Calculated properties

| Formula | Symmetry | Case | Method | Remark | FWHM at 0 K of the luminescence from hole capture by a centre of charge +1 [eV] |
|---|---|---|---|---|---|
| monoclinic HfO2 | P21/c | interstitial Mo, net spin 2 μB at charge +2 and 1 μB at charge +1, in a metastable form at charge +1 | r2SCAN meta-GGA | the host also self-traps holes; such values missed their lab check | 0.48 |